Computed values

r2SCAN+rVV10 run on PtHf2Se2 (space group I4/mmm) finished: mass density = 11.73 g cm⁻³, cohesive energy per atom = 6.12 eV atom⁻¹, density of states at the Fermi level = 0.449 per eV per atom
r2SCAN meta-GGA run on BaMg2Bi2 (space group P-3m1) finished: mass density = 5.86 g cm⁻³, E_hull (compound itself excluded from the hull) = -101 meV atom⁻¹, cohesive energy per atom = 2.80 eV atom⁻¹ [measured: density 5.95 g/cm³ (Al2CaSi2 type, X-ray density)]
r2SCAN+rVV10 run on ordered Hg0.75Zn0.25Au2O4 (space group C2) finished: mass density = 11.68 g cm⁻³, E_hull (compound itself excluded from the hull) = 20 meV atom⁻¹, cohesive energy per atom = 3.25 eV atom⁻¹
r2SCAN+rVV10 run on K3LiCuSiAs3 (space group P-6) finished: mass density = 3.22 g cm⁻³, E_hull (compound itself excluded from the hull) = 35 meV atom⁻¹, cohesive energy per atom = 3.03 eV atom⁻¹
r2SCAN meta-GGA run on NiPdCu6Be (space group I4mm) finished: mass density = 9.09 g cm⁻³, E_hull (compound itself excluded from the hull) = 34 meV atom⁻¹, cohesive energy per atom = 4.10 eV atom⁻¹, density of states at the Fermi level = 0.28 per eV per atom
r2SCAN meta-GGA run on Ga11SiO18 (space group Cm) finished: mass density = 5.66 g cm⁻³, E_hull (compound itself excluded from the hull) = 61 meV atom⁻¹, cohesive energy per atom = 5.00 eV atom⁻¹, density of states at the Fermi level = 0.04 per eV per atom
r2SCAN meta-GGA run on Bi2Se2S (space group Pnma) finished: mass density = 7.19 g cm⁻³, E_hull (compound itself excluded from the hull) = 16 meV atom⁻¹, cohesive energy per atom = 2.93 eV atom⁻¹
r2SCAN+rVV10 run on K(BF4)Xe2 (space group I-4), NM calculation finished: mass density = 2.46 g cm⁻³, cohesive energy per atom = 3.72 eV atom⁻¹
r2SCAN+rVV10 run on CdTe (space group Pa-3) finished: mass density = 6.34 g cm⁻³, E_hull (compound itself excluded from the hull) = 58 meV atom⁻¹, cohesive energy per atom = 2.36 eV atom⁻¹ [measured: CdTe (cubic, F-43m): density 5.86 g/cm³; CdTe (zincblende, F-43m): cohesive energy 2.08 eV per atom]
DFT (PBEsol) run on LiGaTiSiO6 (space group Cm) finished: mass density = 4.44 g cm⁻³, E_hull (compound itself excluded from the hull) = 119 meV atom⁻¹
r2SCAN+rVV10 run on Pd3P4S2 (space group Pbca) finished: mass density = 5.31 g cm⁻³, E_hull (compound itself excluded from the hull) = 9 meV atom⁻¹, cohesive energy per atom = 4.23 eV atom⁻¹
DFT (PBEsol) run on Ta4Ge3As5 (space group P-42m) finished: mass density = 10.86 g cm⁻³, E_hull (compound itself excluded from the hull) = 59 meV atom⁻¹, density of states at the Fermi level = 0.28 per eV per atom
r2SCAN meta-GGA run on Ta6PtAl (space group Pm-3) finished: mass density = 15.75 g cm⁻³, E_hull (compound itself excluded from the hull) = 36 meV atom⁻¹, cohesive energy per atom = 7.41 eV atom⁻¹, density of states at the Fermi level = 1.06 per eV per atom
r2SCAN meta-GGA run on Os2ZrSn (space group Fm-3m) finished: mass density = 14.46 g cm⁻³, E_hull (compound itself excluded from the hull) = 56 meV atom⁻¹, cohesive energy per atom = 6.58 eV atom⁻¹
r2SCAN+rVV10 run on Pt2S3 (space group R-3m) finished: mass density = 8.97 g cm⁻³, E_hull (compound itself excluded from the hull) = 77 meV atom⁻¹, cohesive energy per atom = 4.69 eV atom⁻¹, density of states at the Fermi level = 0.21 per eV per atom
r2SCAN meta-GGA run on HfTiTa2Al3 (space group P-6m2) finished: mass density = 9.25 g cm⁻³, E_hull (compound itself excluded from the hull) = 36 meV atom⁻¹, cohesive energy per atom = 5.76 eV atom⁻¹, density of states at the Fermi level = 0.54 per eV per atom
rev-vdW-DF2 run on PoTe5 (space group Cmcm) finished: mass density = 7.10 g cm⁻³, density of states at the Fermi level = 0.579 per eV per atom
r2SCAN+rVV10 run on SiNF7 (space group R3m) finished: mass density = 2.04 g cm⁻³, E_hull (compound itself excluded from the hull) = 28 meV atom⁻¹, cohesive energy per atom = 3.84 eV atom⁻¹
r2SCAN meta-GGA run on BaNi3P7 (space group R3m) finished: mass density = 4.20 g cm⁻³, E_hull (compound itself excluded from the hull) = 301 meV atom⁻¹, cohesive energy per atom = 3.92 eV atom⁻¹, density of states at the Fermi level = 0.41 per eV per atom
r2SCAN meta-GGA run on orthorhombic SiAs2 (space group Pbam) finished: mass density = 3.98 g cm⁻³, E_hull (compound itself excluded from the hull) = -30 meV atom⁻¹, cohesive energy per atom = 3.58 eV atom⁻¹ [measured: density 4.3 g/cm³]
r2SCAN meta-GGA run on ordered In0.75Ga0.25S (space group Pm) finished: mass density = 4.69 g cm⁻³, E_hull (compound itself excluded from the hull) = 35 meV atom⁻¹, cohesive energy per atom = 3.42 eV atom⁻¹
r2SCAN meta-GGA run on CdIn2SiTe4 (space group I-42m) finished: mass density = 5.73 g cm⁻³, E_hull (compound itself excluded from the hull) = 185 meV atom⁻¹, cohesive energy per atom = 2.72 eV atom⁻¹
r2SCAN+rVV10 run on Be2GeSe4 (space group I-4) finished: mass density = 4.74 g cm⁻³, E_hull (compound itself excluded from the hull) = 34 meV atom⁻¹, cohesive energy per atom = 3.87 eV atom⁻¹
r2SCAN meta-GGA run on LiRu7Rh4 (space group P-6m2) finished: mass density = 11.48 g cm⁻³, E_hull (compound itself excluded from the hull) = 38 meV atom⁻¹, cohesive energy per atom = 5.63 eV atom⁻¹, density of states at the Fermi level = 0.84 per eV per atom
DFT (PBEsol) run on MgTa7O12 (space group R3) finished: mass density = 9.34 g cm⁻³, E_hull (compound itself excluded from the hull) = 33 meV atom⁻¹, density of states at the Fermi level = 0.43 per eV per atom
r2SCAN+rVV10 run on TaRuOsIn (space group F-43m) finished: mass density = 15.35 g cm⁻³, E_hull (compound itself excluded from the hull) = 33 meV atom⁻¹, cohesive energy per atom = 6.87 eV atom⁻¹
r2SCAN+rVV10 run on As2Te2Se (space group P21/c) finished: mass density = 5.50 g cm⁻³, E_hull (compound itself excluded from the hull) = 31 meV atom⁻¹, cohesive energy per atom = 2.79 eV atom⁻¹
r2SCAN meta-GGA run on NbW7 (space group P4/mmm) finished: mass density = 17.80 g cm⁻³, E_hull (compound itself excluded from the hull) = 1 meV atom⁻¹, cohesive energy per atom = 7.82 eV atom⁻¹, density of states at the Fermi level = 0.32 per eV per atom
r2SCAN meta-GGA run on KNa3CaFe3(PO4)4 (space group Pm) finished: mass density = 3.53 g cm⁻³, E_hull (compound itself excluded from the hull) = 58 meV atom⁻¹, cohesive energy per atom = 5.13 eV atom⁻¹
r2SCAN meta-GGA run on Ag3SF2 (space group Immm) finished: mass density = 6.84 g cm⁻³, E_hull (compound itself excluded from the hull) = -13 meV atom⁻¹, density of states at the Fermi level = 0.30 per eV per atom
r2SCAN meta-GGA run on Ti7MoN8 (space group R3m) finished: mass density = 5.90 g cm⁻³, E_hull (compound itself excluded from the hull) = 28 meV atom⁻¹, cohesive energy per atom = 6.53 eV atom⁻¹, density of states at the Fermi level = 0.35 per eV per atom
r2SCAN meta-GGA run on WB (space group P6_3/mmc) finished: mass density = 14.61 g cm⁻³, E_hull (compound itself excluded from the hull) = 295 meV atom⁻¹, cohesive energy per atom = 7.16 eV atom⁻¹, density of states at the Fermi level = 0.50 per eV per atom [measured: WB (I41/amd): density 15.2 g/cm³ (298 K); WB (tetragonal, I41/amd): cohesive energy 7.73 eV per atom (atomization energy from thermochemical data at 298 K)]